RuIrAg2Al5 (Pmm2) was studied in DFT (PBEsol), where its electronic density of states near the Fermi level (within about 0.2 eV) equals 0.684 states/eV per atom, its spin polarization around the Fermi energy equals -21.37 % and its max. atomic spin moment ms equals 0.616 Bohr magnetons. Experimentally, unstrained Pd3Fe (Cu3Au (L1_2) type, ordered, Pm-3m) has an ordered moment of 3 μB (for Fe, extrapolated to 0 K, neutron diffraction and magnetization). L12 Pd3Fe (+1.2% isotropic strain within the (001) plane) was studied in DFT (PBE), where its electronic density of states near the Fermi level (within about 0.2 eV) equals 0.854 states/eV per atom, its average band velocity magnitude at EF equals 3.101 10⁵ m/s, its spin polarization around the Fermi energy equals -46.72 % and its max. atomic spin moment ms equals 3.312 Bohr magnetons. Within r2SCAN meta-GGA, tetragonal In1 Li1 O1 (P4/mmm) is found to have an electronic density of states near the Fermi level (within about 0.2 eV) of 0.127 states/eV per atom. Within rSCAN, cubic LuCu5 (+2% isotropic strain within the (001) plane) is found to have an electronic density of states near the Fermi level (within about 0.2 eV) of 0.511 states/eV per atom. Within DFT (PBEsol), RuAg (P63/mmc) is found to have an electronic density of states near the Fermi level (within about 0.2 eV) of 1.462 states/eV per atom and an average band velocity magnitude at EF of 3.110 10⁵ m/s. Within DFT (PBEsol), LaCu2Sn2 (P4/nmm) (remark: doubtful: the k-mesh, or the interpolation on it, may be too coarse) is found to have an electronic density of states near the Fermi level (within about 0.2 eV) of 0.347 states/eV per atom. Within LDA (VWN), a sheet of Mo1 Se4 Ta1 (uniaxial strain of +2% in the sheet plane, transverse to the shortest primitive vector) is found to have an electronic density of states near the Fermi level (within about 0.2 eV) of 0.572 states/eV per atom. monoclinic Ge2 Si2 Ti3 Zr1 (Pm) (-1.5% (001) biaxial strain, out-of-plane dimension fixed) was studied in revPBE, where its electronic density of states near the Fermi level (within about 0.2 eV) equals 0.372 states/eV per atom. Within PBE+D4, Sr2CdAlBi4 (I-4m2) is found to have an electronic density of states near the Fermi level (within about 0.2 eV) of 0.247 states/eV per atom. Within vdW-DF-C09, orthorhombic ordered Hf0.5Ti0.5Ge (Cmmm) is found to have an electronic density of states near the Fermi level (within about 0.2 eV) of 0.464 states/eV per atom. rhombohedral Al1 As1 In1 Sb1 (R3m) was studied in PBE+D3 (remark: doubtful), where its electronic density of states near the Fermi level (within about 0.2 eV) equals 0.046 states/eV per atom. Within DFT (PBEsol), ZrMoSi (P-62m) is found to have an electronic density of states near the Fermi level (within about 0.2 eV) of 1.042 states/eV per atom.